Simulation summary

Calculations on GaN (P63mc) with Pb on 2.78% of the Ga sites (1.2×10²¹ cm⁻³) (periodic array of neutral dopants, at the undoped r2SCAN lattice, no spin-orbit coupling) with HSE06 on r²SCAN geometries (remark: not checked against measurements) yield a theoretical mean energy of the majority-spin impurity band in the gap (above the valence band edge) of 2.30 eV, a theoretical bottom of the majority-spin impurity band in the gap (above the valence band edge) of 1.96 eV, a theoretical top of the majority-spin impurity band in the gap (above the valence band edge) of 2.38 eV, a filling of the majority-spin impurity band in the gap of 100 %, a share on Pb of the majority-spin impurity band in the gap of 33 % and a share on Pb's neighbors of the majority-spin impurity band in the gap of 51 %.

Calculations on Pb-substituted GaN (P63mc, Ga-site dopant fraction 6.25%, dopant concentration 2.7×10²¹ cm⁻³) (periodic charge-neutral doping, pristine r2SCAN lattice constants, SOC not included) with LAK on r²SCAN geometries (remark: not checked against measurements; its carriers are neither clearly free nor bound) yield a theoretical mean energy of the majority-spin impurity band in the gap (above the valence band edge) of 2.31 eV, a theoretical bottom of the majority-spin impurity band in the gap (above the valence band edge) of 1.41 eV, a theoretical top of the majority-spin impurity band in the gap (above the valence band edge) of 2.64 eV, a filling of the majority-spin impurity band in the gap of 95 %, a share on Pb of the majority-spin impurity band in the gap of 33 % and a share on Pb's neighbors of the majority-spin impurity band in the gap of 54 %.

With TASK on r²SCAN geometries, we obtain for cubic SrTiO3 (Pm-3m) with Ce on 6.25% of the Sr sites (1.0×10²¹ cm⁻³) (periodic array of neutral dopants, at the undoped r2SCAN lattice, no spin-orbit coupling) (remark: not checked against measurements; forms that distort the whole host were lower) a theoretical mean energy of the majority-spin impurity band in the gap (above the valence band edge) of 2.41 eV, a theoretical bottom of the majority-spin impurity band in the gap (above the valence band edge) of 2.38 eV, a theoretical top of the majority-spin impurity band in the gap (above the valence band edge) of 2.41 eV, a filling of the majority-spin impurity band in the gap of 100 %, a share on Ce of the majority-spin impurity band in the gap of 94 % and a share on Ce's neighbors of the majority-spin impurity band in the gap of 1 %.

With TASK on r²SCAN geometries, we obtain for heavily doped SiGe (F-43m) with 1.56% substitution of Ge by Mn ([Mn] = 3.7×10²⁰ cm⁻³) (chemically ordered alloy, periodic neutral impurities, r2SCAN lattice of the undoped host, spin-orbit coupling neglected) (remark: not checked against measurements; its carriers are neither clearly free nor bound; the valence band edge is ill-defined) a theoretical mean energy of the majority-spin impurity band in the gap (above the valence band edge) of 0.28 eV, a theoretical bottom of the majority-spin impurity band in the gap (above the valence band edge) of 0.04 eV, a theoretical top of the majority-spin impurity band in the gap (above the valence band edge) of 0.49 eV, a filling of the majority-spin impurity band in the gap of 5 %, a share on Mn of the majority-spin impurity band in the gap of 21 % and a share on Mn's neighbors of the majority-spin impurity band in the gap of 21 %.

Calculations on rutile GeO2 (P42/mnm) with Nb at 2.08% of the Ge positions and a dopant density of 7.5 × 10²⁰ /cm³ (periodic charge-neutral doping, pristine r2SCAN lattice constants, SOC not included) with r²SCAN (remark: not checked against measurements) yield a theoretical mean energy of the majority-spin impurity band in the gap (above the valence band edge) of 2.38 eV, a theoretical bottom of the majority-spin impurity band in the gap (above the valence band edge) of 2.38 eV, a theoretical top of the majority-spin impurity band in the gap (above the valence band edge) of 2.39 eV, a filling of the majority-spin impurity band in the gap of 99 %, a share on Nb of the majority-spin impurity band in the gap of 79 % and a share on Nb's neighbors of the majority-spin impurity band in the gap of 4 %.